DFT results

When CsFeTe2 (space group I4/mcm) is calculated with r²SCAN+rVV10, the modulus of rigidity is 12 GPa and the Young's modulus of elasticity is 30 GPa.
When trigonal Sr$_{3}$In$_{4}$Se$_{5}$ (space group P-3m1) is calculated with r²SCAN+rVV10, the modulus of rigidity is 24 GPa and the Young's modulus of elasticity is 59 GPa.
When cubic TiMn (space group Pm-3m) is calculated with DFT (r2SCAN), the modulus of rigidity is 53 GPa and the Young's modulus of elasticity is 133 GPa.
When monoclinic Sr$_{4}$Ce$_{4}$O$_{11}$(O$_{2}$) (space group Pm) is calculated with DFT (r2SCAN), the modulus of rigidity is 52 GPa and the Young's modulus of elasticity is 136 GPa.
We ran DFT (r2SCAN) on tetragonal Ca$_{4}$YO$_{4}$N (space group I4/m) and found that its modulus of rigidity is 88 GPa and its Young's modulus of elasticity is 212 GPa.
When monoclinic GeSeS (space group P2$_{1}$/c) is calculated with r²SCAN+rVV10, the modulus of rigidity is 8 GPa and the Young's modulus of elasticity is 22 GPa.
When tetragonal BaCuSeCl (space group P4/nmm) is calculated with DFT (r2SCAN), the modulus of rigidity is 12 GPa and the Young's modulus of elasticity is 32 GPa.
When rhombohedral SmUN$_{2}$ (space group R-3m) is calculated with DFT (r2SCAN), the modulus of rigidity is 101 GPa and the Young's modulus of elasticity is 253 GPa.
We ran DFT (r2SCAN) on cubic Si$_{31}$C$_{33}$ (space group P-43m) and found that its modulus of rigidity is 206 GPa and its Young's modulus of elasticity is 475 GPa.
We ran DFT (r2SCAN) on CaCdHf2O6 (space group Pmc21) and found that its modulus of rigidity is 89 GPa and its Young's modulus of elasticity is 229 GPa.
When rhombohedral Mo$_{2}$B$_{9}$P$_{13}$ (space group R3m) is calculated with DFT (r2SCAN), the modulus of rigidity is 146 GPa and the Young's modulus of elasticity is 337 GPa.
When trigonal Ba$_{6}$SrNi$_{2}$W$_{3}$O$_{18}$ (space group P-3m1) is calculated with DFT (r2SCAN), the modulus of rigidity is 64 GPa and the Young's modulus of elasticity is 163 GPa.
When tetragonal B$_{2}$AsP (space group P-4m2) is calculated with r²SCAN+rVV10, the modulus of rigidity is 154 GPa and the Young's modulus of elasticity is 349 GPa.
We ran r²SCAN+rVV10 on monoclinic MnSbS$_{2}$Br (space group C2/m) and found that its modulus of rigidity is 27 GPa and its Young's modulus of elasticity is 67 GPa.
When Ac4GeSe3 (space group I4/mmm) is calculated with DFT (r2SCAN), the modulus of rigidity is 35 GPa and the Young's modulus of elasticity is 88 GPa.
When MnTi7O16 (space group P21/m) is calculated with DFT (r2SCAN), the modulus of rigidity is 67 GPa and the Young's modulus of elasticity is 179 GPa.
Experiment gives Al (Fm-3m) a shear modulus of 26 GPa (bulk) and a Young's modulus of 71 GPa (350 K). We ran DFT (r2SCAN) on cubic Al (space group I-43m) and found that its modulus of rigidity is 23 GPa and its Young's modulus of elasticity is 62 GPa.
When KBa3SbTe2 (space group Cc) is calculated with r²SCAN+rVV10, the modulus of rigidity is 17 GPa and the Young's modulus of elasticity is 42 GPa.
We ran DFT (PBEsol) on cubic Ag$_{2}$WO$_{4}$ (space group Fd-3m) and found that its modulus of rigidity is 6 GPa and its Young's modulus of elasticity is 17 GPa.
When CsCl-type VRu is calculated with DFT (r2SCAN), the modulus of rigidity is 100 GPa and the Young's modulus of elasticity is 264 GPa.
When tetragonal BaCuGa (space group I4$_{1}$md) is calculated with DFT (r2SCAN), the modulus of rigidity is 12 GPa and the Young's modulus of elasticity is 32 GPa.
We ran DFT (r2SCAN) on DyCu4Al8 (space group I4/mmm) and found that its modulus of rigidity is 74 GPa and its Young's modulus of elasticity is 182 GPa.
We ran r²SCAN+rVV10 on monoclinic ZrW$_{2}$O$_{8}$ (space group C2) and found that its modulus of rigidity is 59 GPa and its Young's modulus of elasticity is 144 GPa.
We ran DFT (r2SCAN) on trigonal Li$_{13}$Zn$_{11}$N$_{12}$ (space group P3m1) and found that its modulus of rigidity is 90 GPa and its Young's modulus of elasticity is 218 GPa.
We ran DFT (r2SCAN) on orthorhombic Sc$_{2}$Ti$_{3}$Si$_{4}$ (space group Pnma) and found that its modulus of rigidity is 85 GPa and its Young's modulus of elasticity is 209 GPa.
When orthorhombic V$_{2}$W$_{7}$N$_{10}$ (space group Pmm2) is calculated with DFT (r2SCAN), the modulus of rigidity is 211 GPa and the Young's modulus of elasticity is 520 GPa.
We ran DFT (PBEsol) on TaW2 (space group I4/mmm) and found that its modulus of rigidity is 133 GPa and its Young's modulus of elasticity is 345 GPa.
We ran r²SCAN+rVV10 on tetragonal VGaAl$_{2}$ (space group I-4m2) and found that its modulus of rigidity is 109 GPa and its Young's modulus of elasticity is 258 GPa.
In the lab, Ge2S3 (amorphous) shows a shear modulus of 10.46 GPa (glass, listed for glass transition range). We ran DFT (r2SCAN) on trigonal Ge$_{2}$S$_{3}$ (space group P-31m) and found that its modulus of rigidity is 8 GPa and its Young's modulus of elasticity is 20 GPa.
When orthorhombic TiAgAu (space group Pnma) is calculated with DFT (r2SCAN), the modulus of rigidity is 52 GPa and the Young's modulus of elasticity is 139 GPa.
When cubic Mn$_{3}$Al$_{2}$Ge$_{3}$O$_{12}$ (space group Ia-3d) is calculated with r²SCAN+U, the modulus of rigidity is 82 GPa and the Young's modulus of elasticity is 209 GPa.
When orthorhombic TiVSbO$_{6}$ (space group Pca2$_{1}$) is calculated with r²SCAN+U, the modulus of rigidity is 102 GPa and the Young's modulus of elasticity is 265 GPa.